DFT results

According to BEEF-vdW, Sc2Ni4AlSi3 (space group P-4m2) (fixed Y2Ni4AlSi3 cell) has an electronic DOS in a window of about ±0.2 eV centered on the Fermi energy of 0.593 states/eV per atom.